Computed values

## 2H-WSe2 (P63/mmc) with S on 2.08% of the Se sites (6.7×10²⁰ cm⁻³), bulk layered crystal, periodic array of neutral dopants, at the undoped r2SCAN+rVV10 lattice, no spin-orbit coupling
r²SCAN on r²SCAN+rVV10 geometries results
remark: not checked against measurements
band velocity relative to the undoped band's (corrected for the array's band folding, conduction band, at the level that one electron per dopant would reach): 0.99
spectral weight kept by the unfolded band (conduction band, at the level that one electron per dopant would reach): 99 %
share of the band on S (conduction band, at the level that one electron per dopant would reach): 0.3 %
share of the band on the replaced atom before doping (conduction band, at the level that one electron per dopant would reach): 0.5 %

## diamond (carbon), Mg at a substitutional site, overall spin moment 3 μB when the defect charge is +1, 2 μB when it is 0
r²SCAN results
remark: such values missed their lab check
emission width at 0 K (hole capture at charge 0): 0.26 eV

## a-GeS2, reaction Ge-S + HBr → Ge-Br + H-S of one molecule with one Ge-S bond, for one 2.21 Å Ge–S bond chosen for its low-energy transition state, attacked Ge coordinated by 4 S, leaving S by 2 Ge, Ge–S–Ge angle 99°
rev-vdW-DF2 on r²SCAN+rVV10 geometries results
remark: the same calculation in r2SCAN+rVV10 missed its lab check on reaction energies; a learned potential made the glass; the attacked bond doesn't fully break
reaction energy (from the free gas and the empty glass, negative if favourable): -0.26 eV

## the reaction RuCl2(CO)3* + H* → RuCl(CO)3* + HCl* on Ru(0001) precovered with 9.8 H per nm², 1.02 nm² cell
r²SCAN+rVV10//rev-vdW-DF2 results
remark: the same calculation in rev-vdW-DF2 missed its lab check on clean surfaces' barriers; the barrier may be too high, as the path starts above the reactants' lowest state; the barrier may be too low, as DFT didn't follow the whole path; DFT didn't follow the whole path
activation barrier from the separately adsorbed reactants: 1.63 eV

## reaction Rh(C2H4)2(Cp)* → Rh(C2H4)(Cp)* + C2H4* on Rh(211) precovered with 1.7 (Cp) per nm², surface cell area 1.78 nm²
harmonic transition-state theory on RPBE//rev-vdW-DF2 results
remark: the layer rearranges into a higher form than its reference, and a lower one may exist; an adsorbate's ring lies on the surface, and has nearly left its metal; an adsorbed state may be short-lived; the search may have missed a lower arrangement of the layer; may be too fast, as any rise to the separated fragments isn't counted; the reactant is unbound in this method, so this means little
log10 of the forward rate constant in s⁻¹ (200 °C): 12.4
log10 of the forward rate constant in s⁻¹ (300 °C): 12.4
log10 of the forward rate constant in s⁻¹ (400 °C): 12.5

## hydroxylated (-111) surface of monoclinic ZrO2 with 4.5 bridging OH groups per nm², surface O atom (bonded to 3 Zr, and to Si of the adsorbate; 0.6 Å below the adsorbate-free surface's top heavy atom) beside intact adsorbed Si(nPr)Cl3, adsorbed at a surface density of 0.75 × 10¹⁴ per cm²
r²SCAN ΔSCF on r²SCAN+rVV10 geometries results
remark: its lab check passed, but had no case like this; partly dissociated, with a bond stretched by over 18%; at best metastable, as a reacted form is lower; a bond of the surface opens
core-level O 1s binding energy (from the vacuum level of the adsorbate-free surface, calibrated to one measured line): 535.46 eV
core-level O 1s binding-energy shift (relative to the substrate's own line): 0.80 eV
initial-state part of the O 1s shift (relative to the substrate's own line): 0.51 eV
final-state (screening) part of the O 1s shift (relative to the substrate's own line): 0.29 eV

## Mn_Mo–H_ad defect pair in a free-standing trigonal-prismatic (2H) MoTe2 monolayer
r²SCAN+rVV10 results
remark: the same atoms are lower as another defect; not checked against measurements
formation energy when neutral (from α-Mn, H2 gas and bcc Mo): 1.55 eV

## cubic Y2O3 in Ia-3, Ca on Y's site next to Si on Y's site, charge -1, spin 1/2, on the Y site with 6 O at a mean 2.28 Å and the Y site with 6 O at a mean 2.28 Å, about C1 symmetry, nucleus: Y with 6 O at 2.22 to 2.68 Å, 3.89 Å from the atom with the most spin
PBEsol on HSE06 geometries results
remark: hardly checked against measurements for such a metal; this charge is never the stable one; the orbital term is left out, and may be large; the isotropic part lacks core polarization
isotropic ⁸⁹Y hyperfine coupling a: -61.7 MHz
axial ⁸⁹Y hyperfine coupling b (A∥ = a + 2b): -4.46 MHz

## bare α-Al2O3(1-102), intact adsorbed EtOH, coverage 0.82 per nm²
r²SCAN on r²SCAN+rVV10 geometries results
shift of the vacuum level by the adsorbate (relative to the adsorbate-free surface): -0.60 eV

## amorphous In2O3, O atom (bonded to 3 In at 2.03 to 2.16 Å), pristine structure from quench run 5
r²SCAN results
remark: such values missed their lab check; a learned potential made the glass
quadrupole coupling C_Q of ¹⁷O: 4.37 MHz
field-gradient asymmetry η: 0.81

## amorphous mixed oxide of indium, gallium and zinc in the atomic proportions 1:3:2, Zn atom (bonded to 5 O; 3.61 Å from the defect) at interstitial H (charge -1; as a hydroxyl; nearest metals Zn at 2.3 Å, Zn at 2.4 Å, Ga at 2.6 Å, In at 2.6 Å and In at 3.0 Å)
HSE06 on r²SCAN geometries results
remark: such values missed their lab check; a learned potential made the glass; metals trap two of the electrons, and in HSE06 such forms are almost never as stable as charge +1; the sign means little, as η is near 1
quadrupole coupling C_Q of ⁶⁷Zn: 10.9 MHz

## OH-terminated α-cristobalite SiO2(101), 4.9 single SiOH/nm², reaction O-Co(C5H5)* + N2H4 → O-Co(NHNH2)* + CpH (co-reactant's ligand exchange; following O-H* + CoCp2 → O-Co(C5H5)* + CpH; the grafted Co is bonded to one O and one OH of the surface), 1.63 nm² surface cell
rev-vdW-DF2//r²SCAN+rVV10 results
remark: r2SCAN+rVV10 missed its lab check on barriers; a lower path may exist; a spin crossing wasn't calculated; its electronic state is in doubt; other bonds change too; the reference surface isn't in its lowest form
overall barrier (largest rise from any state to a later one, desorption included): 2.34 eV

## zincblende carborundum, Mn replacing Si, charge state 0, 3 unpaired spins, defect concentration 1e20 cm⁻³
r²SCAN + T-matrix and Boltzmann transport results
remark: this method missed its lab check; leaves out scattering by the defect's spin or reorientation; rough, as its electronic state depends on the k-points; rough, as an atom is too loosely held to be harmonic; sensitive to a small gap between the defect's levels
mean phonon-defect scattering rate from the force-constant change alone (2 THz): 510 ns⁻¹
mean phonon-defect scattering rate from the force-constant change alone (3 THz): 230 ns⁻¹
mean phonon-defect scattering rate from the force-constant change alone (4 THz): 180 ns⁻¹
mean phonon-defect scattering rate from the force-constant change alone (6 THz): 140 ns⁻¹
mean phonon-defect scattering rate from the force-constant change alone (8 THz): 140 ns⁻¹
mean phonon-defect scattering rate from the force-constant change alone (12 THz): 66 ns⁻¹

## Fe_5 cluster on the clean MgO(100) surface, lowest-energy isomer identified, without surface reaction
GGA-PBEsol results
remark: the same calculation in r2SCAN+rVV10 missed its lab check
binding energy per atom against isolated adatoms (positive if bound): 1.78 eV
energy per atom relative to the bulk metal: 2.20 eV
binding energy per atom against free atoms (positive if bound): 3.45 eV
energy to split into adsorbed clusters of 3 and 2 atoms: 3.36 eV

## freestanding (111)-oriented HfO2 thin film 6 cation layers thick, cut from the ferroelectric orthorhombic Pca2_1 phase, polar c axis, 1×2 supercell, 2 OH⁻ adsorbed on the positive surface and as many H⁺ on the negative, 2 La substituting for Hf and 1 O vacancy, all per 90 Å² cell, dopants in the central layers
PBEsol on r²SCAN+rVV10 geometries results
remark: not checked against measurements
solution energy (taking up hexagonal La2O3 and giving off monoclinic HfO2): 0.616 eV per La

## subsurface interstitial F under the Ni-terminated δ-Ni2Si(100) surface, in the b < a < c setting, the most weakly bound of 3 F adatoms per cell (5.7 nm⁻²), in its most stable site up to 2.15 Å beneath the surface, the others remaining adsorbed
rev-vdW-DF2 results
remark: this method missed its lab check on pure metals
energy relative to F on the surface: 2.89 eV

## MgZnSe2 in P-4m2, tetragonal, Fe interstitial defect, atomically ordered alloy
HSE results
remark: a lower state may be missing; this method missed its lab check on levels
zero phonon line (electron capture at charge +2): 1.55 eV
relaxation energy (electron capture at charge +2): 0.37 eV
emission peak if radiative (electron capture at charge +2): 1.19 eV
emission width at 300 K (electron capture at charge +2): 0.34 eV

## amorphous In-Ga-Zn oxide (In:Ga:Zn = 2:1:3), O atom (bonded to 3 In and 1 Zn; 3.11 Å from the defect) at an O vacancy (charge +2; the missing O was bonded to 2 In and 1 Zn; nearest metals Zn at 2.1 Å, In at 2.4 Å, In at 2.8 Å, Zn at 3.1 Å and Zn at 3.1 Å)
HSE06 on r²SCAN geometries results
remark: such values missed their lab check; a learned potential made the glass; includes a lasting rearrangement of the glass
quadrupole coupling C_Q of ¹⁷O: 2.15 MHz

## HfC (hafnium(IV) carbide) in Fm-3m, cubic, tensile axis ∥ [100], all other σ_ij = 0
GGA-PBEsol results
remark: past the first instability in r2SCAN
true tensile stress (at 25% tensile strain): 35.2 GPa

## carbon-doped oxide (SiCOH) with one CH3 per Si (amorphous Si22C22O33H66 model), reaction Si-CH3 + HBr → Si-Br + CH4 of one molecule with one Si-CH3 bond, at one 1.85 Å bond picked for a low product, with the attacked Si bonded to 2 O and 2 C, and the leaving C to 3 H and 1 Si at angles of 111°, 111° and 112° to the bond, in the product
r²SCAN+rVV10 results
remark: the glass is a bond-switching model
Bader charge of the attacked Si: 3.01 e
Bader charge of the molecule's Br: -0.72 e

## short-circuited Ru(0001)/Hf0.5Zr0.5O2(111)/Ru(0001) capacitor with a polar Pca2_1 film, 6 cation planes thick, ordered alloy, hcp Ru strained to fit the film, abrupt single-domain model, polarization counted from cubic fluorite, with Mo in place of the metal of the electrode's first plane at its top interface, at the bottom electrode
r²SCAN+rVV10 results
remark: this method missed its lab check; includes any change in the interface's bonding
change in the electron barrier on polarization switching (pointing away from the electrode minus toward it): -0.29 eV
effective screening length: -0.037 Å

## reaction Al(MeCp)I* → AlI* + (MeCp)* on Al-terminated D023-ZrAl3(110)
optB88-vdW//rev-vdW-DF2 results
remark: the same calculation in rev-vdW-DF2 missed its lab check
activation barrier from the adsorbed reactant: 0.43 eV

## diamond-cubic Ge in Fd-3m, Si on Ge's site next to Si on Ge's site, at the measured lattice, charge 0, D3d symmetry, atom: the other of the defect's two Si, with 1 Si and 3 Ge as neighbours
r²SCAN results
on-site force constant (stiffest axis, with all other atoms held): 12.8 eV/Å²
on-site force constant (middle axis, with all other atoms held): 12.2 eV/Å²
on-site force constant (softest axis, with all other atoms held): 12.2 eV/Å²

## reaction of Pt(OH)Cl(CO)2 with H2O to form Pt(OH)2(CO)2 and HCl in the gas phase
PBE0-D3(BJ)//ωB97X-D3(BJ) results
remark: the same calculation in ωB97M-V missed its lab check on transition metals' reaction enthalpies
reaction enthalpy at 298 K: 88.2 kJ/mol

## amorphous mixed oxide of indium, gallium and zinc in the atomic proportions 10:1:1, In atom (neighbours O at 1.99, 2.05, 2.06 and 2.07 Å; nearest metal Zn at 3.15 Å; 2.17 Å from the defect) at an O vacancy (charge +2; the missing O was bonded to 4 In; nearest metals In at 2.0 Å, In at 2.2 Å, In at 2.3 Å, In at 2.3 Å and Ga at 3.4 Å)
LAK ΔSCF on r²SCAN geometries results
remark: not checked against measurements; a learned potential made the glass; without the cell's charged background, about 0.2 eV higher per unit of positive charge
core-level In 3d binding-energy shift (relative to its element's mean in the defect-free film): 0.07 eV

## CO2/aminated m-HfO2(001) (3.8 μ-NH2 and 3.8 μ-OH per nm²), molecular adsorbate, areal density 0.95 nm⁻²
r²SCAN+rVV10 results
remark: the surface is metastable, as it has a lower form; at best metastable, as a reacted form is lower in r2SCAN+rVV10
deformation energy of the surface: 0.84 eV
deformation energy of the adsorbate: 2.15 eV
interaction energy of the deformed adsorbate and surface: -3.48 eV
nonlocal dispersion term of the adsorption energy: -0.23 eV
zero-point energy change on adsorption: 0.06 eV
highest harmonic wavenumber of the adsorbate: 1835 cm-1

## non-crystalline In-Zn oxide of metal composition In:Zn = 1:5, O atom (bonded to 4 Zn; 2.88 Å from the defect) at two interstitial H from a split H2 (charge 0; as one H on metal and a hydroxyl; the metals nearest to either H are Zn at 1.6 Å, Zn at 2.4 Å, Zn at 2.5 Å, In at 2.6 Å and In at 2.7 Å)
r²SCAN results
remark: such values missed their lab check; a learned potential made the glass; includes a lasting rearrangement of the glass
quadrupole coupling C_Q of ¹⁷O: -1.51 MHz
field-gradient asymmetry η: 0.37

## rutile TiO2 in P42/mnm, Pd on Ti's site, charge -2, spin 1, about D2h symmetry, nucleus: Pd with 6 O at 2.10 to 2.16 Å, part of the defect and with the most spin
r²SCAN on HSE06 geometries results
net spin on the atom (in its Voronoi cell): 1.239 electrons

## wurtzite GaN in P63mc, Ge on Ga's site next to Mg on Ga's site, charge 0, C1 symmetry, local vibrational mode: the 4th highest of 4, in a phonon gap
r²SCAN results
share of the mode's kinetic energy (on an N 2.07 Å from the defect's Mg): 0.02
angle of the motion from the c axis (for the defect's Mg): 38 degrees

## the reaction CH3CHCH2* → CH3CHCH* + H* on Al/Ru-terminated RuAl(110)
harmonic transition-state theory on RPBE//rev-vdW-DF2 results
log10 of the forward rate constant in s⁻¹ (200 °C): 11.3
log10 of the forward rate constant in s⁻¹ (300 °C): 11.6
log10 of the forward rate constant in s⁻¹ (400 °C): 11.9
log10 of the backward rate constant in s⁻¹ (300 °C, per site at unit coverages): 9.1
log10 of the reaction probability per collision from the gas (300 °C): -1.9

## ZrSi2 (zirconium disilicide) in Cmcm, orthorhombic, Sc replacing Si, lowest-energy inequivalent site
r²SCAN results
Bader charge of Sc: 1.21 e
magnetic moment of Sc: 0 μB
relaxation volume: 9.9 Å³
shortest Sc-Si distance: 2.77 Å
shortest Sc-Zr distance: 2.80 Å

## NiF2(110) facet, reaction Ni(NMe2)2* → Ni vacancy + Ni(NMe2)2(g) at a top Ni atom (originally bonded to 5 F), 1.20 nm² surface cell
HSE06-D3(BJ)//r²SCAN+rVV10 results
remark: not checked against measurements; its electronic state is in doubt
desorption energy of the etch product: 3.07 eV